* FeSi-type rhodium monogermanide: PBEsol lattice parameter a 4.844 Å, mass per unit volume 10.26 g/cm³, mean nearest-neighbor separation 2.458 Å, shortest interatomic distance d$_{min}$ 2.458 Å; vs measured: a = 4.862 Å (FeSi type (B20)); RhGe (orthorhombic, Pnma): density = 9.7 g/cm³